Computed values

* NiCo$_3$ [Pm$\bar{3}$m]: MACE-MPA-0 (machine-learned potential) atomic volume 10.9 Å³/atom
* NbMo [P4/nmm]: PET-OMAD-S (machine-learned potential) (remark: without LO-TO splitting) ω$_{max}$(Γ) 249 cm-1
* Mg$_4$ZnIn$_5$ [P4/mmm]: DFT-LDA D(E) averaged from about 0.2 eV below to about 0.2 eV above E$_F$ 0.368 states/eV per atom
* Zr$_2$FePtSb$_2$ [I$\bar{4}$2d], Mn substitutional on Fe, 1 out of 4: r2SCAN meta-GGA (remark: doubtful) ΔE$_{sub}$ 0.49 eV
* V$_2$MoAl [P4$_2$/mmc], Cr substitutional on Mo, 1 out of 8: r²SCAN+rVV10 ΔE$_{sub}$ 0.48 eV
* Ta$_2$Fe$_3$Co, thin film exposing the (10$\bar{1}$0) face, roughly 12 angstroms thick, using the ordered phase's crystallographic axes, outermost iron atoms replaced by manganese: vdW-DF2 D(E) averaged from about 0.2 eV below to about 0.2 eV above E$_F$ 1.352 states/eV per atom, degree of spin polarisation around E$_F$ -5.17 %, maximum local spin moment 2.666 μ_B
* V$_5$Pd [Cmmm]: r2SCAN meta-GGA cell parameter a 4.375 Å, unit-cell edge length b 12.29 Å, unit cell dimension c 3.008 Å, mass density 7.415 g/cm3, average distance from each atom to its closest neighbor 2.504 Å, mean bond length at the V site for 8-fold coordination 2.590 Å
* ditantalum pentoxide [Cmmm], Y substitutional on Ta, 1 out of 8: HSE06 hybrid DFT theoretical largest energy gap near the Fermi level 2.990 eV, theoretical energy of the lowest unoccupied state relative to the highest occupied state 0.184 eV, total magnetic moment per cell 2 μ_B, maximum local spin moment 0.558 μ_B [experimental value: undoped Ta2O5 (phase not stated): band gap 3.9 eV]
* W$_3$MoN$_4$ [Pmn2$_1$], neutral interstitial B atom, supercell of 32 atoms: r2SCAN meta-GGA D(E) averaged from about 0.4 eV below to about 0.4 eV above E$_F$ 0.397 states/eV per atom
* rhombohedral chromic chloride, 2D form, layer number N = 1: rev-vdW-DF2 electron affinity (EA) 4.99 eV
* CdZn$_5$O$_6$ [C2/m]: HSE06 hybrid DFT cell parameter a 16.00 Å, unit-cell edge length b 3.068 Å, unit cell dimension c 5.347 Å
* LuHOSe(100) surface [P2$_1$/m], film thickness 10.1 Å: optPBE-vdW (remark: doubtful: it includes the strain energy of another functional's geometry) specific surface energy 0.57 J/m²
* PdNi$_7$Ge$_2$Si$_6$ [Pm], neutral antisite Ge on the Ni sublattice (next to 2 Ni, 2 Pd and 6 Si), supercell of 32 atoms: SG4 D(E) averaged from about 0.4 eV below to about 0.4 eV above E$_F$ 0.362 states/eV per atom
* InGa5Se5S [Cm], sheet, 1 layer: rVV10 E$_f$ -0.50 eV/atom
* BaSr$_3$Mg$_4$Ag$_4$ [Amm2]: DFT-LDA (remark: doubtful: it includes the strain energy of another functional's geometry) E$_f$ -0.19 eV/atom
* SrS3 [P-421m], (100) surface, 13.3 Å film: HSE06 hybrid DFT average distance from each atom to its closest neighbor 2.301 Å, vertical distance between the film's topmost and bottommost nuclei 12.68 Å, shortest interatomic distance d$_{min}$ 2.046 Å